Within DFT-r2SCAN, trigonal Ti₄Zn₂CN in P-3m1 is found to have a shear modulus of 89.1 GPa, a Young's modulus of 221 GPa, a negative ratio of transverse to axial strain of 0.24, a calculated density of 5.41 g/cc, a hydrostatic bulk modulus of 142 GPa and a universal anisotropy factor AU of 0.41.
Within DFT-r2SCAN, V₄AlC₃ MAX phase is found to have a shear modulus of 178 GPa, a Young's modulus of 425 GPa, a negative ratio of transverse to axial strain of 0.19, a calculated density of 5.33 g/cc, a hydrostatic bulk modulus of 232 GPa and a universal anisotropy factor AU of 0.02. In the lab, V4AlC3 (P63/mmc) shows a density of 5.16 g/cm³ (theoretical density from lattice parameters).
Within DFT-r2SCAN, YScAg2Sn2 in P3m1 is found to have a shear modulus of 43.6 GPa, a Young's modulus of 111 GPa, a negative ratio of transverse to axial strain of 0.27, a calculated density of 7.17 g/cc, a hydrostatic bulk modulus of 79.2 GPa and a universal anisotropy factor AU of 0.15.
monoclinic La₄GaAsSe₂ in P2/m was studied in r2SCAN+rVV10, where its shear modulus equals 35.9 GPa, its Young's modulus equals 91.0 GPa, its negative ratio of transverse to axial strain equals 0.27, its calculated density equals 6.07 g/cc, its hydrostatic bulk modulus equals 64.9 GPa and its universal anisotropy factor AU equals 1.5.
Within DFT-r2SCAN, cubic Y₁₂Cu₆Bi in Im-3 is found to have a shear modulus of 21.9 GPa, a Young's modulus of 58.1 GPa, a negative ratio of transverse to axial strain of 0.32, a calculated density of 5.61 g/cc, a hydrostatic bulk modulus of 54.6 GPa and a universal anisotropy factor AU of 0.55.
V2Mo2O11 in R-3m was studied in r2SCAN+rVV10, where its shear modulus equals 31.8 GPa, its Young's modulus equals 82.3 GPa, its negative ratio of transverse to axial strain equals 0.29, its calculated density equals 3.80 g/cc, its hydrostatic bulk modulus equals 51.3 GPa and its universal anisotropy factor AU equals 2.1.
orthorhombic Y₂ScSbO₇ in Imma was studied in DFT-r2SCAN, where its shear modulus equals 103 GPa, its Young's modulus equals 259 GPa, its negative ratio of transverse to axial strain equals 0.26, its calculated density equals 5.47 g/cc, its hydrostatic bulk modulus equals 179 GPa and its universal anisotropy factor AU equals 0.03.
Ca2SnO2S2 in C2/m was studied in DFT-r2SCAN, where its shear modulus equals 26.8 GPa, its Young's modulus equals 70.8 GPa, its negative ratio of transverse to axial strain equals 0.32, its calculated density equals 3.86 g/cc, its hydrostatic bulk modulus equals 64.5 GPa and its universal anisotropy factor AU equals 2.3.
trigonal Ba₃Cu₂RuO₉ in P-3m1 was studied in DFT-r2SCAN, where its shear modulus equals 51.0 GPa, its Young's modulus equals 135 GPa, its negative ratio of transverse to axial strain equals 0.32, its calculated density equals 6.82 g/cc, its hydrostatic bulk modulus equals 124 GPa and its universal anisotropy factor AU equals 2.8.
orthorhombic ZnFeRhO₄ in Imma was studied in r2SCAN+U, where its shear modulus equals 61.7 GPa, its Young's modulus equals 167 GPa, its negative ratio of transverse to axial strain equals 0.36, its calculated density equals 6.29 g/cc, its hydrostatic bulk modulus equals 192 GPa and its universal anisotropy factor AU equals 0.19.
Within r2SCAN+rVV10, C6H4CuN2O10 in C2/c is found to have a shear modulus of 13.7 GPa, a Young's modulus of 35.1 GPa, a negative ratio of transverse to axial strain of 0.29, a calculated density of 2.47 g/cc, a hydrostatic bulk modulus of 23.2 GPa and a universal anisotropy factor AU of 3.1.
cubic AgCr₄SnSe₈ in F-43m was studied in DFT-r2SCAN, where its shear modulus equals 21.2 GPa, its Young's modulus equals 57.4 GPa, its negative ratio of transverse to axial strain equals 0.36, its calculated density equals 5.55 g/cc, its hydrostatic bulk modulus equals 67.0 GPa and its universal anisotropy factor AU equals 0.45.
Within DFT-r2SCAN, hexagonal TbNi₃Ga₂ in P6/mmm is found to have a shear modulus of 65.0 GPa, a Young's modulus of 169 GPa, a negative ratio of transverse to axial strain of 0.30, a calculated density of 8.95 g/cc, a hydrostatic bulk modulus of 139 GPa and a universal anisotropy factor AU of 0.03.
Within DFT-r2SCAN, orthorhombic Hf₂Zn₂In in Cmmm is found to have a shear modulus of 71.2 GPa, a Young's modulus of 178 GPa, a negative ratio of transverse to axial strain of 0.25, a calculated density of 10.9 g/cc, a hydrostatic bulk modulus of 117 GPa and a universal anisotropy factor AU of 0.31.
Within DFT-r2SCAN, tetragonal Zr₂TiIn in P4/mmm is found to have a shear modulus of 42.5 GPa, a Young's modulus of 111 GPa, a negative ratio of transverse to axial strain of 0.31, a calculated density of 6.76 g/cc, a hydrostatic bulk modulus of 94.1 GPa and a universal anisotropy factor AU of 2.2.
Within DFT-r2SCAN, Heusler ErAg₂In is found to have a shear modulus of 28.0 GPa, a Young's modulus of 76.2 GPa, a negative ratio of transverse to axial strain of 0.36, a calculated density of 10.1 g/cc, a hydrostatic bulk modulus of 89.7 GPa and a universal anisotropy factor AU of 3.2.